With DFT (r2SCAN), we obtain for Ti2S3 (titanium(III) sulfide) (space group R-3c) a shear modulus of 60.8 GPa, a Young's modulus of 152 GPa, a Poisson ratio of 0.25, a density of 3.57 g/cm³, a hydrostatic bulk modulus of 102 GPa and a universal anisotropy index of 0.30. In the lab, Ti2S3 (phase not stated) shows a density of 3.67 g/cm³.